Computed values

formula & symmetry & case & method & remark & substitution energy [eV] \\
\hline
NiCu₃ & P4/mmm & Mn_Cu center (next to 8 Cu and 4 Ni), 1 in 24 & r²SCAN+rVV10 & doubtful: it includes the strain energy of another functional's geometry & -0.47 \\